{"compound": "LaSbN₂Br₂", "space_group": "Pmm2", "method": "PBE+D3(BJ)", "remark": "doubtful", "density of electronic states g(E) within roughly 0.2 eV on either side of the Fermi level [states/eV per atom]": 0.234}
{"compound": "Ti₂W₃Cu", "space_group": "C2", "method": "r2SCAN", "density of electronic states g(E) within roughly 0.2 eV on either side of the Fermi level [states/eV per atom]": 0.970}
{"compound": "tungsten phosphide", "space_group": "Fm3̄m", "system": "under 2.5 GPa", "method": "r2SCAN", "density of electronic states g(E) within roughly 0.2 eV on either side of the Fermi level [states/eV per atom]": 1.038}
{"compound": "InPN2", "space_group": "P3m1", "method": "PBEsol", "density of electronic states g(E) within roughly 0.2 eV on either side of the Fermi level [states/eV per atom]": 0.234, "Fermi velocity averaged over the Fermi surface [10⁵ m/s]": 4.866}